formula, space group, case, theory, result
tetragonal Sc6CuAuAl4, I4/mmm, -, HSEsol, calculated E_gap 0.0 eV
VWMn4, P-3m1, on the lattice of NbWMn4, r2SCAN, C33 370.9 GPa; C44 69.02 GPa; polycrystalline Poisson's ratio ν (Hill average) 0.344; polycrystalline longitudinal elastic wave velocity vl 5.814 km/s; polycrystalline shear wave velocity 2.833 km/s; Debye temperature from elastic wave velocities 408.2 K